Computed values

| Formula | Space group | System | Theory | Remark | Result | lab value |
|---|---|---|---|---|---|---|
| Ga$_{2}$Al$_{2}$P$_{3}$N | P3m1, No. 156 | - | GFN1-xTB (tight binding) | - | cell volume per atom 19.8 Å^3/atom | - |
| Cu$_{2}$ZrS$_{3}$ | C2/m, No. 12 | - | PBEsol | doubtful | direction-averaged hole mass m$_{h}$ (harmonic mean) 0.654 mₑ | - |
| BaZrS3 | C2/m | - | r2SCAN | - | E$_{f}$ -2.11 eV/atom | - |
| Rb$_{2}$TeBr$_{4}$I$_{2}$ | C2/m, No. 12 | - | HSEsol | - | calculated smallest valence-to-conduction band gap at the same k-point 2.570 eV | - |
| H$_{2}$AsPZrO$_{6}$ | P3m1, No. 156 | - | LDA | doubtful: the cell and its end members may not have kept one structure | alloy formation enthalpy from the P$\bar{3}$m1 parent compounds H$_{2}$P$_{2}$ZrO$_{6}$ and H$_{2}$As$_{2}$ZrO$_{6}$ 1.804 meV per atom | - |
| K2MgH3F | Immm | +2% biaxial strain in the (001) plane | PET-MAD-S 1.6 (machine-learned potential) | - | strain energy E$_{s}$ 2.662 meV per atom; half-trace of the in-plane stress tensor (compression negative) 1.320 GPa | - |
| Sn$_{3}$Pb$_{3}$C$_{4}$Ge$_{2}$ | Cm, No. 8 | - | r2SCAN+SOC | - | cell volume per atom 21.0 Å^3/atom | - |
| BeZnGe$_{2}$Bi$_{4}$ | I$\bar{4}$, No. 82 | - | r2SCAN | - | crystal density 7.344 g/cc; mean nearest-neighbour distance 2.616 Å; unit-cell parameter a 6.188 Å; lattice parameter c 12.46 Å; Bi-site bond length averaged over the 4 nearest neighbours 2.689 Å | - |
| ordered YTe$_{0.5}$Se$_{0.5}$ | R3m, No. 160 | +0.75% axial strain in the [11$\bar{2}$0] direction | HSE06 | - | calculated electronic band gap 0.00 eV | - |
| Zr$_{3}$V$_{2}$Zn | P4/mmm, No. 123 | - | r2SCAN+D3(BJ)-ATM | not the ground state; doubtful | E$_{f}$ 0.06 eV/atom | - |
| K$_{2}$Li$_{2}$SnTe$_{4}$ | Fmm2, No. 42 | (001) in-plane biaxial strain of +3.6%, no out-of-plane cell relaxation | r2SCAN | - | calculated electronic band gap 1.45 eV | - |
| HfRu$_{2}$B$_{2}$ | I4/mmm, No. 139 | external pressure of 4 GPa | PBEsol | - | lowest ω$_{opt}$(Γ) (< 0 if imaginary) 127.8 cm^-1 | - |
| Ta$_{5}$Fe | P4/mmm, No. 123 | ε$_{biax}$ = -2.4% in the (100) plane | PET-OMat-S (machine-learned potential) | - | cell volume per atom 16.7 Å^3/atom | - |
| tetragonal potassium azide | - | -2% axial strain in the [100] direction | r2SCAN | - | lattice parameter c 7.056 Å; crystal density 2.081 g/cc; mean nearest-neighbour distance 1.612 Å; minimum first-shell coordination distance d$_{min}$ of N 1.176 Å; longest N bond length in the first coordination shell 1.176 Å; ⟨ε$_{⊥}$⟩ 0.603 % | unstrained KN3 (I4/mcm): density = 2.04 g/cm³ (293 K); unstrained KN3 (tetragonal, F5_2, I4/mcm): a = 6.09, c = 7.06 Å |
| cadmium monoxide (CdO) | F$\bar{4}$3m, No. 216 | - | HSE06 | - | calculated electronic band gap 1.01 eV | CdO (Fm-3m): optical gap = 2.3 eV (undoped) |
| GeSi3 | P-4m2 | at 1 GPa | r2SCAN | doubtful: two programs disagree under PBEsol | lattice contribution to the c-axis thermal conductivity at 300 K 78.51 W/(m·K) | Si0.75Ge0.25 (alloy, amorphous): thermal conductivity = 0.76 W/(m K) (298 K, sputtered film, out-of-plane) |
| MgVO$_{2}$ | C2/m, No. 12 | under uniaxial strain of +2% in the [100] direction, other dimensions fixed | HSE06 | - | highest Γ-point phonon frequency of the simulation cell 561.7 cm^-1; largest single-site spin moment (m$_{max}$) 2.369 μ_B; strain energy E$_{s}$ 3.527 meV per atom; uniaxial normal stress (compression negative) 5.792 GPa | - |
| LaCuSe$_{2}$ | R$\bar{3}$m, No. 166 | - | r2SCAN | - | lowest ω$_{opt}$(Γ) (< 0 if imaginary) 57.96 cm^-1 | - |
| ordered Rb$_{0.5}$Na$_{0.5}$ZnSb | P$\bar{3}$m1, No. 164 | with the lattice vectors of RbNaZn$_{2}$As$_{2}$ | PBE0 | - | calculated electronic band gap 1.59 eV | - |
| SnPbGe$_{3}$Si$_{3}$ | Pm, No. 6 | ε$_{biax}$ = +2% in the (001) plane | r2SCAN | - | unit-cell parameter a 5.991 Å; unit cell dimension b 4.203 Å; lattice parameter c 8.169 Å; crystal density 5.070 g/cc; mean nearest-neighbour distance 2.489 Å; minimum first-shell coordination distance d$_{min}$ of Pb 2.696 Å | - |
| VNiGa | I4mm, No. 107 | - | LDA | doubtful: it includes the strain energy of another functional's geometry | E$_{f}$ -0.28 eV/atom | - |
| NbSi$_{2}$C$_{3}$ | I$\bar{4}$m2, No. 119 | - | WC | - | DOS within ~0.2 eV of E$_{F}$ 0.462 states/eV per atom | - |
| ordered CaMg$_{0.5}$Zn$_{1.5}$ | R$\bar{3}$m, No. 166 | - | HSE06 | without LO-TO splitting | highest-frequency Γ mode without LO–TO splitting 248 cm^-1 | - |
| Au$_{3}$Ag | P$\bar{6}$m2, No. 187 | - | TM | - | calculated electronic band gap 0.00 eV | - |
| ZrMoS$_{4}$ | Pm, No. 6 | ε$_{biax}$ = +3% in the (001) plane | HSE06+D3(BJ) | - | DOS within ~0.2 eV of E$_{F}$ 0.222 states/eV per atom; strain energy E$_{s}$ 23.54 meV per atom; half-trace of the in-plane stress tensor (compression negative) 6.563 GPa | - |
| LaIrGe2Sn | I4mm | - | rev-vdW-DF2 | - | DOS within ~0.2 eV of E$_{F}$ 0.353 states/eV per atom; Hill-averaged shear modulus G$_{H}$ 32.81 GPa; Young's modulus E in the Hill approximation 87.93 GPa; C$_{11}$ 150.0 GPa; C$_{12}$ 68.12 GPa; C$_{13}$ 62.34 GPa | - |
| AuAgBr6 | R-3 | - | r2SCAN | doubtful: the gap is so narrow that the bands may be inverted | electron effective mass m* 0.44 mₑ | - |
| ScInGaN$_{3}$ | P3m1, No. 156 | external pressure of 12 GPa | PBEsol | - | lowest ω$_{opt}$(Γ) (< 0 if imaginary) 128.0 cm^-1; mean phonon thermal conductivity κ$_{ph}$ at a temperature of 300 K 11.83 W/(m·K); lattice thermal conductivity κ$_{⊥}$ (normal to c) at 300 K 12.05 W/(m·K); lattice contribution to the c-axis thermal conductivity at 300 K 11.38 W/(m·K); average lattice thermal conductivity of the isotopically pure crystal at 300 K 11.88 W/(m·K) | - |
| CaCu$_{2}$Te$_{2}$ | P$\bar{3}$m1, No. 164 | - | HSE06 | - | cell volume per atom 24.1 Å^3/atom | - |
| Ga2AlBP4 | P-42m | - | HSE06 | - | cell volume per atom 18.0 Å^3/atom | - |
| Pb$_{3}$Zn$_{3}$Te$_{5}$Se | Cm, No. 8 | - | rVV10 | - | lowest ω$_{opt}$(Γ) (< 0 if imaginary) 23.38 cm^-1 | - |
| FeCo$_{2}$Pd | P4mm, No. 99 | - | PBEsol | - | lowest ω$_{opt}$(Γ) (< 0 if imaginary) 118.3 cm^-1 | - |